Simulation summary

Q: What does HSE06 give for Ti on Hf's site next to interstitial Li in monoclinic HfO2 (P21/c) (net spin 0 μB at charge +1 and 1 μB at charge 0) (remark: from an extrapolated curve; such barriers missed their lab check, and real ones can be far lower)?
A: The classical electron capture barrier at charge +1 from the configuration coordinate diagram is 0.34 eV.

Task: estimate the r2SCAN result for the hafnium-vacancy pair (Hf_Si–V_N) in beta-Si3N4 (N site in a shell of 3 Si, mean radius 1.73 Å, charge states +2 and +1 with net moments of 1 μB and 0 μB respectively) (remark: one charge is never the lowest (negative U); one vibration describes it poorly; one charge would lose its carrier to a band; such barriers missed their lab check, and real ones can be far lower).
Answer: height of the crossing point above the initial-state minimum in the configuration coordinate diagram, hole capture at q = +1 0.65 eV

Task: estimate the r2SCAN result for a vacancy on the yttrium sublattice in C-type Y2O3 (Y site in a shell of 6 O, mean radius 2.28 Å, charge states 0 and -1 with net moments of 1 μB and 0 μB respectively) (remark: one charge is never the lowest (negative U); the host also self-traps holes; from an extrapolated curve; such barriers missed their lab check, and real ones can be far lower).
Answer: height of the crossing point above the initial-state minimum in the configuration coordinate diagram, hole capture at q = -1 0.02 eV

Q: What does r2SCAN give for a carbon-on-oxygen substitution in hafnium zirconium oxide HfZrO4 (#7) (O site, 2 Hf + 2 Zr neighbours at a mean 2.19 Å, net moment 1 μB at charge -1 and 0 μB at charge -2) (remark: one charge is never the lowest (negative U); the host also self-traps holes; from an extrapolated curve; such barriers missed their lab check, and real ones can be far lower)?
A: The height of the crossing point above the initial-state minimum in the configuration coordinate diagram, hole capture at q = -2 is 0.49 eV.

Task: estimate the DD-r²SCAN result for interstitial N in alpha-Al2O3 (R-3c) (net spin 1 μB at charge 0 and 0 μB at charge -1, in a metastable form at charge -1) (remark: from an extrapolated curve; such barriers missed their lab check, and real ones can be far lower).
Answer: height of the crossing point above the initial-state minimum in the configuration coordinate diagram, hole capture at q = -1 2.02 eV

Task: estimate the HISS result for Be on Ga's site next to a vacancy of N in wurtzite GaN (P63mc) (net spin 1 μB at charge +1 and 0 μB at charge 0) (remark: one charge is never the lowest (negative U); such barriers missed their lab check, and real ones can be far lower).
Answer: classical electron capture barrier at charge +1 from the configuration coordinate diagram 0.69 eV, Marcus barrier for conduction-band electron capture by the +1 charge state 0.65 eV and Marcus hole-capture barrier, q = 0 0.02 eV

Task: estimate the HISS result for interstitial N in monoclinic ZrO2 (P21/c) (net spin 1 μB at charge +4 and 0 μB at charge +3, in a metastable form at charge +3) (remark: one charge is never the lowest (negative U); such barriers missed their lab check, and real ones can be far lower).
Answer: classical electron capture barrier at charge +4 from the configuration coordinate diagram 1.51 eV and Marcus barrier for conduction-band electron capture by the +4 charge state 1.14 eV

Q: What does r2SCAN give for Ti on Al's site next to interstitial H in wurtzite AlN (P63mc) (net spin 0 μB at charge +2 and 1 μB at charge +1, in a metastable form at charge +2) (remark: one charge is never the lowest (negative U); the pair isn't bound at some charges; from an extrapolated curve; such barriers missed their lab check, and real ones can be far lower)?
A: The classical electron capture barrier at charge +2 from the configuration coordinate diagram is 1.20 eV.

Q: What does r2SCAN give for an iron-on-lanthanum substitution in A-La2O3 (N↑ − N↓ equivalent to 5 μB at q = 0 and 4 μB at q = -1) (remark: the carrier changes its orbital on the way; one vibration describes it poorly; the host also self-traps holes; such barriers missed their lab check, and real ones can be far lower)?
A: The height of the crossing point above the initial-state minimum in the configuration coordinate diagram, hole capture at q = -1 is 0.65 eV and the Marcus hole-capture barrier, q = -1 is 0.31 eV.

Q: What does HISS give for a nitrogen-on-oxygen substitution in anatase TiO2 (#141) (net spin moment: 0 μB for charge +1, 1 μB for charge 0, metastable defect configuration for charge +1) (remark: one charge is never the lowest (negative U); a lower electronic state was found; such barriers missed their lab check, and real ones can be far lower)?
A: The classical electron capture barrier at charge +1 from the configuration coordinate diagram is 1.12 eV and the Marcus barrier for conduction-band electron capture by the +1 charge state is 1.22 eV.

Q: What does r2SCAN give for the aluminum-gallium pair (Al_Si–Ga_Si) in diamond cubic Si (#227) (N↑ − N↓ equivalent to 1 μB at q = -1 and 0 μB at q = -2) (remark: the pair isn't bound at some charges; such barriers missed their lab check, and real ones can be far lower)?
A: The classical electron capture barrier at charge -1 from the configuration coordinate diagram is 0.02 eV, the Marcus barrier for conduction-band electron capture by the -1 charge state is 0.02 eV and the Marcus hole-capture barrier, q = -2 is 0.45 eV.

Task: estimate the HSE06 result for the magnesium-vacancy pair (Mg_Zn–V_In) in indium gallium zinc oxide InGaZnO4 (#10) (ordered cation arrangement, at the In site with 6 O nearest neighbours, mean distance 2.19 Å, net magnetization 1 μB in charge state 0 and 2 μB in charge state -1, metastable structure in charge state 0) (remark: the same atoms are lower as another defect; may be a broken-symmetry spin state; the pair isn't bound at some charges; depends on the cell's size; from an extrapolated curve; such barriers missed their lab check, and real ones can be far lower).
Answer: classical electron capture barrier at charge 0 from the configuration coordinate diagram 1.19 eV, Marcus barrier for conduction-band electron capture by the 0 charge state 2.04 eV, height of the crossing point above the initial-state minimum in the configuration coordinate diagram, hole capture at q = -1 0.03 eV and Marcus hole-capture barrier, q = -1 0.05 eV

Q: What does r2SCAN give for Pd on Ti's site in tetragonal SrTiO3 (I4/mcm) (net spin 0 μB at charge 0 and 1 μB at charge -1) (remark: depends on the cell's size; may include a distortion of the host itself; such barriers missed their lab check, and real ones can be far lower)?
A: The classical electron capture barrier at charge 0 from the configuration coordinate diagram is 0.07 eV and the height of the crossing point above the initial-state minimum in the configuration coordinate diagram, hole capture at q = -1 is 0.16 eV.

Task: estimate the HISS result for the zirconium-vacancy pair (Zr_Ga–V_Ga) in beta-Ga2O3 (#12) (4-fold O-coordinated Ga site (mean distance 1.84 Å) and 4-fold O-coordinated Ga site (mean distance 1.84 Å), total magnetic moment 2 μB for q = +2 and 1 μB for q = +1) (remark: the same atoms are lower as another defect; one charge is never the lowest (negative U); the pair isn't bound at some charges; the carrier changes its orbital on the way; one vibration describes it poorly; such barriers missed their lab check, and real ones can be far lower).
Answer: classical electron capture barrier at charge +2 from the configuration coordinate diagram 0.14 eV and Marcus barrier for conduction-band electron capture by the +2 charge state 0.21 eV

Q: What does HSE06 give for a vacancy on the zinc sublattice in zinc-blende ZnSe (net spin moment: 0 μB for charge 0, 1 μB for charge -1, metastable defect configuration for charge -1) (remark: one vibration describes it poorly; such barriers missed their lab check, and real ones can be far lower)?
A: The classical electron capture barrier at charge 0 from the configuration coordinate diagram is 0.00 eV.

Q: What does HISS give for the hafnium-fluorine pair (Hf_Si–F_i) in alpha-quartz SiO2 (#154) (net spin moment: 0 μB for charge +1, 1 μB for charge 0, metastable defect configuration for charge 0) (remark: it has rearranged away from the named sites; the same atoms are lower as another defect; a lower electronic state was found; the carrier changes its orbital on the way; one vibration describes it poorly; from an extrapolated curve; such barriers missed their lab check, and real ones can be far lower)?
A: The classical electron capture barrier at charge +1 from the configuration coordinate diagram is 0.00 eV.

Task: estimate the HSE06 result for the magnesium-vacancy pair (Mg_Si–V_Si) in 4H-SiC (Si_k–Si_k site pair, M(q = 0) = 0 μ_B, M(q = -1) = 1 μ_B, with the q = -1 state metastable) (remark: the same atoms are lower as another defect; the spin is unsure; may be a broken-symmetry spin state; from an extrapolated curve; such barriers missed their lab check, and real ones can be far lower).
Answer: height of the crossing point above the initial-state minimum in the configuration coordinate diagram, hole capture at q = -1 0.98 eV

Q: What does HSE06 give for a phosphorus-on-oxygen substitution in wurtzite ZnO (#186) (N↑ − N↓ equivalent to 0 μB at q = +1 and 1 μB at q = 0) (remark: one charge is never the lowest (negative U); a lower electronic state was found; one vibration describes it poorly; such barriers missed their lab check, and real ones can be far lower)?
A: The classical electron capture barrier at charge +1 from the configuration coordinate diagram is 0.45 eV and the height of the crossing point above the initial-state minimum in the configuration coordinate diagram, hole capture at q = 0 is 0.00 eV.

Task: estimate the HISS result for an osmium-on-magnesium substitution in rock-salt MgO (N↑ − N↓ equivalent to 0 μB at q = 0 and 1 μB at q = -1) (remark: such barriers missed their lab check, and real ones can be far lower).
Answer: classical electron capture barrier at charge 0 from the configuration coordinate diagram 0.27 eV

Task: estimate the r2SCAN result for Pt on C's site in C (Fd-3m) (net spin 0 μB at charge +2 and 1 μB at charge +1) (remark: the carrier changes its orbital on the way; such barriers missed their lab check, and real ones can be far lower).
Answer: height of the crossing point above the initial-state minimum in the configuration coordinate diagram, hole capture at q = +1 0.36 eV and Marcus hole-capture barrier, q = +1 0.36 eV